Simulation summary

| Formula | Method | Remark | Log10 of the forward rate constant in s⁻¹ (200 °C, per site at unit coverages) | Log10 of the forward rate constant in s⁻¹ (300 °C, per site at unit coverages) | Log10 of the forward rate constant in s⁻¹ (400 °C, per site at unit coverages) | Log10 of the backward rate constant in s⁻¹ (300 °C, per site at unit coverages) |
|---|---|---|---|---|---|---|
| Langmuir–Hinshelwood step RhH(PF3)4* + H* → Rh(PF3)4* + H2* on the Si termination of RhSi(011) (structure type MnP, lattice constants b < a < c) | harmonic transition-state theory on optB88-vdW//rev-vdW-DF2 | the same calculation in rev-vdW-DF2 missed its lab check on barriers | 6.5 | 7.4 | 8.1 | 3.2 |